HISS gives a Si3≡Si• dangling bond near the Si₂N₂O/Si(001) interface (1.0 Å into the Si from interface 2, total charge +1, reaction: Si-H → bare Si + H in a nearby bond) (remark: one path at one site in one model; the products have a lower arrangement; the same calculation in HSE06 missed its lab check) an energy of the final state relative to the neutral passivated site alone and a hole at the valence edge of Si of 1.53 eV.